Calculated properties

rhombohedral YOF (R-3m), ion: F, by: vacancy, directions: 1
functional: r2SCAN (on a learned potential's structures, which DFT didn't relax again where its forces were small, with any size correction from that potential's own relaxations)
F migration energy Em (vacancy mechanism): 0.13 eV